Computed values

Mn-Fe-Co-Ni compound MnFeCo2Ni4 [No. 25], -4.5% (001) biaxial strain, out-of-plane dimension fixed by DFT (PBEsol) → electronic density of states near the Fermi level (within about 0.2 eV) 1.114 states/eV per atom, electron spin polarization in an energy window around EF 13.92 %, maximum atom-resolved spin moment 2.573 μB, strain energy 69.13 meV per atom, average of the two in-plane principal stresses (tension taken as positive) -25.76 GPa
Si2H8N2 [No. 14], 2 GPa by HSE06+D3 → calculated lowest direct bandgap 4.041 eV
RhSnTe (rhodium tin telluride) [No. 14] by hybrid DFT (HSE06) → distance from tellurium to the closest atom in its first coordination shell 2.658 Å, distance from Te to its farthest first-shell neighbor 2.921 Å
SrHfPb2O6 (strontium hafnium lead oxide) [No. 99] by DFT (r2SCAN) → average volume per atom 14.8 A^3/atom
Ca2Pb3O8 (calcium lead oxide) [No. 12] by hybrid DFT (HSE06) → calculated energy band gap 2.64 eV
ZnGeTe2 [P4/mmm] by DFT (r2SCAN) → average volume per atom 24.9 A^3/atom
In3BAs2Sb2 [No. 156] by r²SCAN+D3(BJ) (remark: doubtful: it includes the strain energy of another functional's geometry) → formation enthalpy 0.15 eV per atom
W2SnTe4Se2 [No. 156] by r²SCAN+rVV10 → crystal density 8.027 g/cm^3, mean NN distance 2.727 Å, cell parameter a 3.617 Å, unit cell dimension c 21.09 Å, Sn-site bond length averaged over the 6 nearest neighbours 2.709 Å
Rb2Ag2HfTe4 [C2/m] by SCAN (remark: doubtful: the gap is so narrow that the bands may be crossed or inverted) → calculated energy band gap 0.02 eV
Ru4IrNi [P3m1] by r²SCAN+rVV10 → formation enthalpy 0.06 eV per atom
Hf-Ta-Mn compound Hf3TaMn4 [No. 123] by TM → electronic density of states near the Fermi level (within about 0.2 eV) 0.973 states/eV per atom, electron spin polarization in an energy window around EF -57.40 %, maximum atom-resolved spin moment 0.829 μB
AgIn2AsS2 [I-4m2] by DFT (PBEsol) (remark: without LO-TO splitting) → highest phonon wavenumber at q = 0 (without LO–TO splitting) 290 cm-1
Cu-Ir compound CuIr7 [No. 225], -2% equibiaxial strain in (001) by r²SCAN+SOC (remark: doubtful: the average over energy may be far from the value at the Fermi level itself, and can even change the other way) → electronic density of states near the Fermi level (within about 0.2 eV) 1.103 states/eV per atom
C2F4 (TFE) [No. 14], 2 GPa by DD-PBE0 → calculated lowest direct bandgap 9.699 eV
CH4N2Se [No. 113], +1% equibiaxial strain in (001) by HSE06+D3 → average volume per atom 14.2 A^3/atom
Cr-Au compound CrAu8 [No. 139] by DFT (PBEsol) → electronic density of states near the Fermi level (within about 0.2 eV) 0.363 states/eV per atom, electron spin polarization in an energy window around EF -3.87 %, maximum atom-resolved spin moment 3.571 μB
Cd-Al compound Cd7Al3 [No. 12] by DFT (r2SCAN) → average volume per atom 20.5 A^3/atom
Ag3In2 [P-3m1] by MACE-MPA-0 (machine-learned potential) → polycrystalline shear modulus in the Voigt-Reuss-Hill approximation 13.00 GPa, Young's modulus E in the Hill approximation 36.26 GPa, elastic modulus C11 76.97 GPa, elastic modulus C12 53.00 GPa, elastic modulus C13 36.42 GPa, elastic modulus C33 110.2 GPa
BaMgAg2V2O8 [P-3] by PET-OMat-S (machine-learned potential) → polycrystalline shear modulus in the Voigt-Reuss-Hill approximation 27.47 GPa, Young's modulus E in the Hill approximation 73.87 GPa, elastic modulus C11 134.7 GPa, elastic modulus C12 74.37 GPa, elastic modulus C13 51.80 GPa, elastic modulus C33 102.0 GPa
W-Co-Al compound W2Co3Al [No. 123] by TM → calculated energy band gap 0.00 eV
Ta-Cr compound Ta2Cr [No. 139] by r²SCAN+rVV10 → average volume per atom 15.7 A^3/atom
NbNiGe [Pnma], +2% biaxial strain in the (001) plane, other dimensions held by DFT (PBEsol) → electronic density of states near the Fermi level (within about 0.4 eV) 0.633 states/eV per atom, strain energy 15.35 meV per atom, average of the two in-plane principal stresses (tension taken as positive) 8.618 GPa
Nb3Hf2Ta3C8 (niobium hafnium tantalum carbide) [No. 10] by DFT (PBEsol) → electronic density of states near the Fermi level (within about 0.4 eV) 0.313 states/eV per atom
AlVO3 (aluminum vanadium oxide) [No. 12], all spins aligned parallel by vdW-DF2 → maximum atom-resolved spin moment 1.809 μB